Simulation summary

formula	space group	case	method	result
Ba1 In2 Te4	P4/nbm	-	PET-OMat-S (machine-learned potential)	enthalpy of formation -0.79 eV per atom
Zr4AsN2S	P-6m2	(11-20) surface, 6.8 Å film	DFT (r2SCAN)	surface formation energy 1.76 J/m2
La2 Pd4 Sb3 Sc1	C222	K replacing La, 1 in 6	DFT-PBEsol	substitutional energy 2.18 eV
LaPt3Al2	P6/mmm	neutral Al interstitial, 36-atom cell	HISS	density of states within about 0.4 eV of the Fermi energy 0.292 states/eV per atom